| Formula | System | Functional | Remark | Result |
|---|---|---|---|---|
| 2×2 Si(111) (adatoms plus rest atoms), clean | etch step CH2F2(g) → CH2F (on 1 Si) + F (on 1 Si) (CH2F2 breaking its C-F bond), periodic surface cell, 1.54 nm² in area | r²SCAN+rVV10 | - | r(F-C) at the TS, bond broken 1.75 Å; lower bound on the barrier's imaginary frequency along the reaction coordinate at the transition state 441 cm⁻¹ |
| clean (001)-oriented slab of monoclinic ZrO$_{2}$ | etch step CHF3(g) → CF2 (near the surface, with no covalent bond to it) + F (on 2 Zr) + H (on 1 O) (CHF3 breaking its C-F bond), periodic surface cell, 1.07 nm² in area | r²SCAN+rVV10 | other bonds change too; the surface is metastable, as it has a lower form | r(F-C) at the TS, bond broken 1.89 Å; lower bound on the barrier's imaginary frequency along the reaction coordinate at the transition state 782 cm⁻¹ |
| bare a-InGaZnO$_{4}$ | etch step COF2(g) → COF (on 1 Ga and 1 O) + F (on 2 Zn), with the surface's O-Ga and In-O formed (COF2 breaking its C-F bond), simulation box with 1.16 nm² in-plane area | r²SCAN+rVV10 | one patch of a glass that a learned potential made; the saddle covers only a later part of the step | scissile F–C bond length in the transition structure 1.46 Å |